Simulation summary

compound  symmetry  system  functional  remark  result
α-quartz GeO2  P3221  -2% biaxial strain in the (10-10) plane  DFT (PBE)  -  E_strained − E_unstrained 3.481 meV/atom; mean in-plane normal stress in the tension-positive convention -1.655 GPa
orthorhombic perovskite barium titanate  -  biaxially strained by -2.4% in the (100) plane  SevenNet-l3i5 (machine-learned potential)  -  E_strained − E_unstrained 6.228 meV/atom; mean in-plane normal stress in the tension-positive convention -3.366 GPa
NbBi  I41md  +1.6% biaxial strain parallel to (001), zero out-of-plane strain  PET-MAD-S 1.6 (machine-learned potential)  -  E_strained − E_unstrained 11.41 meV/atom; mean in-plane normal stress in the tension-positive convention 4.680 GPa
TiSiN2O  Cc  biaxially strained by +2.4% in the (001) plane  MACE-MPA-0+D3(BJ) (machine-learned potential)  doubtful: it relaxed to a cell whose proportions differ from the given one's by over 8%  E_strained − E_unstrained 11.47 meV/atom; mean in-plane normal stress in the tension-positive convention 5.516 GPa
Pt4CuAl10  I4/mmm  uniaxial strain ε = -2.4% along [110]  SevenNet-l3i5 (machine-learned potential)  -  E_strained − E_unstrained 1.060 meV/atom; applied uniaxial stress (σ > 0 for tension) -0.846 GPa
Bi3SbTe6  -  isolated sheet, +2.4% in-plane biaxial strain  DFT (PBEsol)  -  E_strained − E_unstrained 7.647 meV/atom; mean in-plane 2D stress (positive = tensile) 1.588 N/m
BN  F-43m  +2.4% uniaxial strain along [110]  MACE-MPA-0+D3(BJ) (machine-learned potential)  -  E_strained − E_unstrained 7.584 meV/atom; applied uniaxial stress (σ > 0 for tension) 17.47 GPa
HfZrTi2Si4  Pm  biaxially strained by -1% in the (001) plane  PET-OMat-S (machine-learned potential)  -  E_strained − E_unstrained 2.732 meV/atom; mean in-plane normal stress in the tension-positive convention -2.712 GPa
hexagonal-diamond germanium  -  biaxially strained by -1% in the (0001) plane  Tersoff (force field)  -  E_strained − E_unstrained 2.659 meV/atom; mean in-plane normal stress in the tension-positive convention -1.911 GPa
TiTaSi4  P21/m  biaxially strained by -0.5% in the (001) plane  PET-OMAD-S (machine-learned potential)  -  E_strained − E_unstrained 0.511 meV/atom; mean in-plane normal stress in the tension-positive convention -1.155 GPa
Ga3AlP3As  Cm  uniaxial strain ∥ [010]: +3%, transverse dimensions constant  GFN1-xTB (tight binding)  -  E_strained − E_unstrained 7.241 meV/atom; applied uniaxial stress (σ > 0 for tension) 3.339 GPa
scandium phosphate  I-4  biaxially strained by +2.4% in the (001) plane  PET-OMAD-S (machine-learned potential)  -  E_strained − E_unstrained 3.881 meV/atom; mean in-plane normal stress in the tension-positive convention 1.212 GPa
Y3AlO6  Cm  +2.4% biaxial strain parallel to (001), zero out-of-plane strain  PET-OMAD-S (machine-learned potential)  -  E_strained − E_unstrained 9.883 meV/atom; mean in-plane normal stress in the tension-positive convention 3.964 GPa
MgZnO2  R-3m  uniaxial strain ∥ [11-20]: +1%, transverse dimensions constant  rigid-ion Morse (force field)  -  E_strained − E_unstrained 0.917 meV/atom; applied uniaxial stress (σ > 0 for tension) 3.124 GPa
Ge3Si  P3m1  +5.4% shear strain between [1-100] and [0001]  GFN1-xTB (tight binding)  -  E_strained − E_unstrained 6.037 meV/atom; stress in shear 1.508 GPa
akimotoite (magnesium metasilicate)  -  uniaxial strain ε = -1% along [0001]  r²SCAN+rVV10  -  E_strained − E_unstrained 0.981 meV/atom; applied uniaxial stress (σ > 0 for tension) -3.626 GPa
Cd8S3Te5  P3m1  uniaxial strain ε = +2% along [0001]  Stillinger-Weber (force field)  -  E_strained − E_unstrained 2.754 meV/atom; applied uniaxial stress (σ > 0 for tension) 1.456 GPa
Li4PCl  R-3m  +2% biaxial strain parallel to (0001), zero out-of-plane strain  DFT (PBEsol)  -  E_strained − E_unstrained 3.091 meV/atom; mean in-plane normal stress in the tension-positive convention 1.486 GPa
MgZn3O4  Amm2  uniaxial strain ε = -2% along [010]  DFT (PBE)  -  E_strained − E_unstrained 2.000 meV/atom; applied uniaxial stress (σ > 0 for tension) -2.180 GPa
Zn2HfSnO6  R3  biaxially strained by -2.4% in the (11-20) plane  DFT (PBEsol)  -  E_strained − E_unstrained 12.58 meV/atom; mean in-plane normal stress in the tension-positive convention -7.377 GPa
niobium phosphide  I41md  uniaxial strain ε = +3% along [001]  PET-MAD-S 1.6 (machine-learned potential)  -  E_strained − E_unstrained 7.859 meV/atom; applied uniaxial stress (σ > 0 for tension) 5.309 GPa
Ba3Ti2SnO9  Pmm2  uniaxial strain ∥ [010]: +4.5%, transverse dimensions constant  DFT (PBEsol)  -  E_strained − E_unstrained 20.60 meV/atom; applied uniaxial stress (σ > 0 for tension) 10.70 GPa
WMo6  Fmmm  +0.75% biaxial strain in the (001) plane  PET-OMat-S (machine-learned potential)  -  E_strained − E_unstrained 2.334 meV/atom; mean in-plane normal stress in the tension-positive convention 3.066 GPa
Ca2SnSb  Amm2  +2.4% biaxial strain parallel to (010), zero out-of-plane strain  DFT-LDA  doubtful  E_strained − E_unstrained 9.612 meV/atom